r2SCAN+rVV10 on rev-vdW-DF2 geometries run on Cu(100) (clean surface), ordered monolayer of the phosphonic acid C12H27O3P (R-PO(OH)2 → RPO3H* + ½ H2, R = dodecyl), molecular coverage 3.94 nm⁻², 1 per periodic cell (remark: not checked against measurements) finished: ΔE_rxn per molecule (vs uncoated surface + gas, negative if favourable) = -2.86 eV, work function of the bare surface = 4.69 eV
optB88-vdW on rev-vdW-DF2 geometries run on clean TiN(100) surface, ordered monolayer of the carboxylic acid C5H10O2 (R-COOH → RCOO* + ½ H2, R = butyl), molecular coverage 4.48 nm⁻², 2 per periodic cell (remark: not checked against measurements) finished: ΔE_rxn per molecule (vs uncoated surface + gas, negative if favourable) = -2.87 eV
optB88-vdW on rev-vdW-DF2 geometries run on clean anatase TiO2(101) surface, ordered monolayer of the thiol C11H24S (R-SH → RS* + H*, R = undecyl, H* on a surface anion), molecular coverage 3.45 nm⁻², 2 per periodic cell (remark: not checked against measurements; protons moved, so the layer isn't quite the equation's product) finished: ΔE_rxn per molecule (vs uncoated surface + gas, negative if favourable) = -2.01 eV
r2SCAN+rVV10 on rev-vdW-DF2 geometries run on clean (0001) facet of α-phase Al2O3, ordered monolayer of the amine C10H6F17N (R-NH2 → RNH2*, R = 1H,1H,2H,2H-perfluorodecyl), molecular coverage 2.56 nm⁻², 1 per periodic cell (remark: not checked against measurements) finished: ΔE_rxn per molecule (vs uncoated surface + gas, negative if favourable) = -2.78 eV
r2SCAN+rVV10 on rev-vdW-DF2 geometries run on bare monoclinic HfO2(-111), ordered monolayer of the amine C8H19N (R-NH2 → RNH2*, R = octyl), 2.29 molecules per nm², 1 per cell (remark: not checked against measurements) finished: ΔE_rxn per molecule (vs uncoated surface + gas, negative if favourable) = -2.12 eV
optB88-vdW on rev-vdW-DF2 geometries run on bare W(110), ordered monolayer of the phosphonic acid C8H19O3P (R-PO(OH)2 → RPO3H* + ½ H2, R = octyl), 4.72 molecules per nm², 1 per cell (remark: not checked against measurements) finished: ΔE_rxn per molecule (vs uncoated surface + gas, negative if favourable) = -3.78 eV
r2SCAN+rVV10 on rev-vdW-DF2 geometries run on Ru(0001) (clean surface), ordered monolayer of the carboxylic acid C3H6O2 (R-COOH → RCOO* + ½ H2, R = ethyl), molecular coverage 5.29 nm⁻², 1 per periodic cell (remark: not checked against measurements) finished: ΔE_rxn per molecule (vs uncoated surface + gas, negative if favourable) = -1.68 eV, work function of the bare surface = 5.16 eV
r2SCAN+rVV10 on rev-vdW-DF2 geometries run on Au(111) (clean surface), ordered monolayer of the phosphonic acid C6H7O3P (R-PO(OH)2 → RPO3H* + ½ H2, R = phenyl), molecular coverage 3.92 nm⁻², 2 per periodic cell (remark: not checked against measurements; without the herringbone reconstruction) finished: ΔE_rxn per molecule (vs uncoated surface + gas, negative if favourable) = -0.91 eV, work function of the bare surface = 5.30 eV
r2SCAN+rVV10 on rev-vdW-DF2 geometries run on Ta(110) (clean surface), ordered monolayer of the phosphonic acid C4H11O3P (R-PO(OH)2 → RPO3H* + ½ H2, R = butyl), molecular coverage 4.35 nm⁻², 1 per periodic cell (remark: not checked against measurements) finished: ΔE_rxn per molecule (vs uncoated surface + gas, negative if favourable) = -3.54 eV, work function of the bare surface = 5.01 eV
rev-vdW-DF2 run on α-quartz SiO2(0001) with 9.7 geminal silanols per nm², ordered monolayer of the aminosilane C8H21NSi (O-H* + R-SiMe2(NMe2) → O-SiMe2R* + HNMe2, R = butyl), 3.25 molecules per nm², 2 per cell (remark: not checked against measurements) finished: ΔE_rxn per molecule (vs uncoated surface + gas, negative if favourable) = -0.46 eV, area-normalized reaction energy with respect to the uncoated substrate and the vapor (negative values favorable) = -1.5 eV/nm²
BEEF-vdW on rev-vdW-DF2 geometries run on bare wurtzite ZnO(10-10), ordered monolayer of the phosphonic acid C4H11O3P (R-PO(OH)2 → RPO3H* + H*, R = butyl, H* on a surface anion), molecular coverage 2.39 nm⁻², 2 per periodic cell (remark: not checked against measurements; protons moved, so the layer isn't quite the equation's product) finished: ΔE_rxn per molecule (vs uncoated surface + gas, negative if favourable) = -3.16 eV
r2SCAN+rVV10 on rev-vdW-DF2 geometries run on clean (001) surface of monoclinic WO3, ordered monolayer of the alcohol C10H5F17O (R-OH → RO* + H*, R = 1H,1H,2H,2H-perfluorodecyl, H* on a surface anion), molecular coverage 1.84 nm⁻², 1 per periodic cell (remark: not checked against measurements; protons moved, so the layer isn't quite the equation's product) finished: ΔE_rxn per molecule (vs uncoated surface + gas, negative if favourable) = -2.11 eV
r2SCAN+rVV10 on rev-vdW-DF2 geometries run on Co(0001) (clean surface), ordered monolayer of the amine C18H39N (R-NH2 → RNH2*, R = octadecyl), molecular coverage 5.44 nm⁻², 2 per periodic cell (remark: not checked against measurements) finished: ΔE_rxn per molecule (vs uncoated surface + gas, negative if favourable) = -2.21 eV, work function of the bare surface = 5.12 eV
optB88-vdW on rev-vdW-DF2 geometries run on Ag(111) (clean surface), ordered monolayer of the carboxylic acid C9H18O2 (R-COOH → RCOO* + ½ H2, R = octyl), molecular coverage 5.56 nm⁻², 2 per periodic cell (remark: not checked against measurements) finished: ΔE_rxn per molecule (vs uncoated surface + gas, negative if favourable) = -1.29 eV
r2SCAN+rVV10 on rev-vdW-DF2 geometries run on 4H-SiC(0001), with one OH on each top Si atom, ordered monolayer of the aminosilane C22H49NSi (O-H* + R-SiMe2(NMe2) → O-SiMe2R* + HNMe2, R = octadecyl), molecular coverage 2.04 nm⁻², 1 per periodic cell (remark: not checked against measurements; on the hexagonally stacked one of this polytype's two terraces) finished: ΔE_rxn per molecule (vs uncoated surface + gas, negative if favourable) = -1.61 eV
optB88-vdW on rev-vdW-DF2 geometries run on clean Cu2O(111) surface, ordered monolayer of the amine C18H39N (R-NH2 → RNH2*, R = octadecyl), molecular coverage 4.84 nm⁻², 3 per periodic cell (remark: not checked against measurements; a non-stoichiometric surface may be more stable; not every molecule is bonded to the surface; includes a rearrangement of the surface) finished: ΔE_rxn per molecule (vs uncoated surface + gas, negative if favourable) = -3.37 eV
rev-vdW-DF2 run on β-Si3N4(0001) substrate with 6.0 OH sites/nm² and 6.0 NH sites/nm², ordered monolayer of the aminosilane C14H16F17NSi (O-H* + R-SiMe2(NMe2) → O-SiMe2R* + HNMe2, R = 1H,1H,2H,2H-perfluorodecyl), molecular coverage 2 nm⁻², 1 per periodic cell (remark: not checked against measurements) finished: ΔE_rxn per molecule (vs uncoated surface + gas, negative if favourable) = -1.37 eV, area-normalized reaction energy with respect to the uncoated substrate and the vapor (negative values favorable) = -2.7 eV/nm²
rev-vdW-DF2 run on Mo(110) (clean surface), ordered monolayer of the phosphonic acid C11H25O3P (R-PO(OH)2 → RPO3H* + ½ H2, R = undecyl), molecular coverage 4.77 nm⁻², 1 per periodic cell (remark: not checked against measurements) finished: ΔE_rxn per molecule (vs uncoated surface + gas, negative if favourable) = -3.68 eV, area-normalized reaction energy with respect to the uncoated substrate and the vapor (negative values favorable) = -17.6 eV/nm², work function of the bare surface = 4.83 eV